DFT results

PBEsol run on AgLi5O8Sb2 (space group P-4, no. 81) (remark: doubtful: the cell and its end members may not have kept one structure) finished: formation energy referenced to the P-43n phases of Ag3SbO4 and Li3SbO4 = 12.02 meV/atom